First-principles data

PBE0 run on Ca2TiSnO6 [#225] finished: computed smallest direct gap = 5.668 eV